First-principles data

r2SCAN+U+rVV10 run on MnMo2O8 [P-1] finished: shear modulus = 34.8 GPa, Young's modulus = 82.6 GPa, Poisson ratio = 0.19, density = 4.50 g/cm³, hydrostatic bulk modulus = 28.1 GPa, universal anisotropy index = 4.8